{"formula": "Ga3Al3P5As", "sg": "Pmm2", "xc": "PBE", "direction-averaged hole mass mh (harmonic mean) [m₀]": 0.272, "isotropic shear modulus μ (Hill approximation) [GPa]": 47.65, "Young's modulus (Voigt–Reuss–Hill average) [GPa]": 118.5, "Poisson's ratio (Voigt–Reuss–Hill average)": 0.244, "hardness (Vickers, empirical estimate) [GPa]": 7.195}
{"formula": "BN", "sg": "Fmm2", "xc": "LDA", "direction-averaged hole mass mh (harmonic mean) [m₀]": 0.894}
{"formula": "lithium titanium tungsten oxide Li2TiWO6", "sg": "R3", "xc": "PBE", "direction-averaged hole mass mh (harmonic mean) [m₀]": 1.929}
{"formula": "cubic BaTiO3", "case": "-1.5% biaxial strain in the (110) plane", "xc": "PBE", "direction-averaged hole mass mh (harmonic mean) [m₀]": 1.143, "strain energy [meV/atom]": 7.062, "half-trace of the in-plane stress tensor (compression negative) [GPa]": -5.793}